Simulation summary

At the PBEsol level, O solute at the fcc Ir Σ7 (321)[-111] STGB (1.21 solute atoms per nm²) (remark: the same calculation in r2SCAN missed its lab check) shows a segregation energy from its most stable site in bulk Ir (negative if bound) (most stable site) of -1.32 eV.